Simulation summary

amorphous InGaZnO4 of low density (5.53 g/cm³), O atom (bonded to 1 In and 3 Zn; 2.82 Å from the defect) at an O vacancy holding one H (charge -1; as H on metal; the missing O was bonded to 1 In, 1 Ga and 2 Zn; nearest metals Zn at 1.9 Å, Ga at 1.9 Å, In at 2.3 Å, Zn at 2.4 Å and Ga at 3.5 Å)
functional: HSE06 on r2SCAN geometries
remark: such values missed their lab check; a learned potential made the glass; it may ionize in a larger cell; metals trap two of the electrons, and in HSE06 such forms are almost never as stable as charge +1
quadrupole coupling C_Q of ¹⁷O: 2.69 MHz